{"compound": "tetragonal AuLi2AsTe4", "space_group": "P-42m, No. 111", "method": "hybrid DFT (HSE06)", "theoretical band gap [eV]": 0.00}
{"compound": "TaMoSe4", "system": "sheet, +2% uniaxial strain in its plane, at right angles to a shortest lattice vector", "method": "PET-OMat-S (machine-learned potential)", "energy relative to the unstrained cell [meV/atom]": 2.363, "uniaxial stress, positive in tension [N/m]": 1.161}
{"compound": "trigonal ZrTeSe", "space_group": "P3m1, No. 156", "method": "PBE+D3(BJ)", "density [g/cm³]": 6.280, "mean distance to the nearest neighbour [Å]": 2.745, "lattice constant a [Å]": 3.791, "lattice constant c [Å]": 6.325, "mean distance from the Zr site to its 6 nearest neighbours [Å]": 2.783}
{"compound": "Mo2CoNi2", "space_group": "I4mm", "method": "DFT (PBEsol)", "formation energy [eV per atom]": 0.07}